First-principles data

[PBEsol+DMFT at 600 K, paramagnetic] Na3CrF6 [P21/c, No. 14], double counting: following, kelvin: 600: maximum persistent local magnetic moment along one axis in the paramagnetic state (DMFT) = 2.9 Bohr magnetons, largest single-axis instantaneous local moment from dynamical mean-field theory = 3.02 Bohr magnetons
[HSE] AgNbI6 [P-31c, No. 163]: theoretical bandgap energy = 1.00 eV
[r2SCAN+rVV10] TlBiHgTe3 [Cmcm, No. 63]: bulk modulus B = 30 GPa
[r2SCAN+rVV10] YbOBr [P4/nmm, No. 129] (remark: the magnetic order is undecided): maximum local magnetic moment = 0.91 Bohr magnetons, magnetic polarization J = 0.20 T, energy by which FM order is favored over the best competing order = 0.0 meV per magnetic atom
[r2SCAN+U] Mn3V2SbO12 [Cc, No. 9]: formation energy from the elements = -2.05 eV atom⁻¹
[HSE] Sr6GaN5 [P63/mcm, No. 193]: formation energy from the elements = -0.57 eV atom⁻¹
[r²SCAN] Nb3Ge2 [P4/mbm, No. 127]: modulus of elasticity in shear = 99 GPa, modulus of elasticity in tension = 252 GPa
[r2SCAN+D4] AsI3 [P-3, No. 147]: net magnetization = 0.00 μB per atom
[r²SCAN] CaBePN3 [Pna21, No. 33]: theoretical bandgap energy = 3.50 eV
[r2SCAN+U] KNiBO3 [P213, No. 198]: V/N = 13.1 Å³/atom
[rev-vdW-DF2] SrSnS2 [Cc, No. 9]: theoretical density = 4.22 g cm⁻³, energy above the convex hull of competing phases = 4 meV atom⁻¹
[r²SCAN] ThMnGe [P4/nmm, No. 129]: maximum local magnetic moment = 3.71 Bohr magnetons, magnetic polarization J = 0.00 T, Fermi-level spin polarization magnitude = 0.0 %, energy by which FM order is favored over the best competing order = -141 meV per magnetic atom